compound & space group & system & theory & result \\
\hline
orthorhombic BaPdBiSb & Cmcm & - & r2SCAN+rVV10 & principal EFG component V$_{zz}$ at the Ba site 1.94 ×10²¹ V/m²; Ba quadrupolar asymmetry parameter η$_Q$ 0.36; magnitude of the Ba quadrupole coupling constant 11.1 MHz; highest zero-field quadrupole resonance frequency of the Ba nuclei 5.65 MHz; principal EFG component V$_{zz}$ at the Pd site 2.13 ×10²¹ V/m²; Pd quadrupolar asymmetry parameter η$_Q$ 0.68 \\
tetragonal MnRh$_4$CuIn$_2$ & P4/mmm & - & r²SCAN & modulus of rigidity (G) 66.9 GPa; Young's modulus 179 GPa; lateral contraction ratio ν 0.33; density 10.6 g/cm3; bulk modulus under hydrostatic loading 180 GPa; A$_U$ 1.5 \\
tetragonal MgMnUO$_6$ & P4$_2$nm & - & r2SCAN+U & magnetic moment 0.33 Bohr magnetons per atom \\
tetragonal ScIr$_4$Zn$_8$ & I4/mmm & 193Ir Mössbauer resonance & r²SCAN & isomeric shift of iridium referred to Ir metal -0.35 mm/s \\
rhombohedral Sc$_8$Ge$_3$Te$_4$Se & R$\bar{3}$m & - & r²SCAN & real part ε$_1$ of the complex permittivity for 633 nm light 4.9; ε$_2$ at 633 nm 14 \\
triclinic C$_{12}$H$_{10}$ClN$_3$O$_4$ & P$\bar{1}$ & - & r2SCAN+rVV10 & density-of-states mass of conduction electrons 9.7 m_e; conduction band effective density of states N$_c$ at 300 K 7.6e+20 per cm³; energy difference between the first and second conduction bands 0.06 eV; m$_h$* 5.8 m_e; density of states effective mass of holes 7.3 m_e; effective valence band density of states (300 K) 5e+20 per cm³ \\
orthorhombic La$_2$S$_3$ & Pnma & - & r2SCAN+rVV10 & lanthanum 5d occupation number per atom 1.8; lanthanum 4f occupation number per atom 0.2; centre of gravity of the occupied La 4f states with respect to the top of the valence band -1.34 eV; sulfur 3p occupation number per atom 4.7; centre of gravity of the occupied S 3p states with respect to the top of the valence band -1.80 eV \\
monoclinic Ca$_2$GaRuO$_6$ & P2$_1$/c & - & r²SCAN & magnitude of the Ga quadrupole coupling constant 3.70 MHz; highest zero-field quadrupole resonance frequency of the Ga nuclei 1.87 MHz; principal EFG component V$_{zz}$ at the Ru site -0.83 ×10²¹ V/m²; Ru quadrupolar asymmetry parameter η$_Q$ 0.15; magnitude of the Ru quadrupole coupling constant 9.24 MHz; highest zero-field quadrupole resonance frequency of the Ru nuclei 2.76 MHz \\
RbRa2Ni2F9 & R3m & - & r2SCAN+U & in-plane (ab) electron effective mass 7.5 m_e \\
CeU4O10 & R-3m & - & r2SCAN+U & partial DOS of Ce 5d states at E$_F$ per eV and Ce atom 0.007; partial DOS of Ce 4f states at E$_F$ per eV and Ce atom 3.67; partial DOS of U 6d states at E$_F$ per eV and U atom 0.015; partial DOS of U 5f states at E$_F$ per eV and U atom 0.55; partial DOS of O 2p states at E$_F$ per eV and O atom 0.048 \\
orthorhombic La$_2$Pt$_3$Ga$_5$ & Ibam & - & r²SCAN & theoretical band gap 0.00 eV \\
BaAu2InGe & P4/nmm & - & r²SCAN & intraband plasma frequency 4.58 eV; RMS Fermi velocity 6.48 ×10⁵ m/s; bulk resistivity × electron mean free path 16.3 ×10⁻¹⁶ Ω m²; lowest free-carrier plasma energy 4.09 eV; largest intraband plasma frequency 4.81 eV; ρ$_{0λ}$ along the best axis 14.2 ×10⁻¹⁶ Ω m² \\